Calculated properties

Within DFT (LDA), B11 ZrAg (space group P4/nmm) is found to have a lowest optical phonon frequency at Γ (imaginary shown as negative) of 132.2 cm⁻¹.

Within DFT-PBE, CuZnAs (space group F-43m) is found to have a cell volume per atom of 17.5 A^3/atom.